Calculated properties

According to r2SCAN+rVV10, the reaction In-O + HF → In-F + H-O of one molecule with one In-O bond in amorphous InGaZnO4 (at one 2.13 Å bond picked as typical, with the attacked In bonded to 6 O, and the leaving O to 1 Ga and 2 In at angles of 98° and 136° to the bond, in the product) (remark: a learned potential made the glass; other bonds change too; the molecule falls apart with no barrier; the attacked bond doesn't fully break) has an internuclear distance r between the attacked indium and the leaving oxygen of 2.44 angstrom, a r(In_attacked–F_molecule) of 2.11 angstrom, a separation between the incoming molecule's F and the transferred H of 3.38 angstrom and an interatomic distance between the departing O and the migrating H of 1.00 angstrom.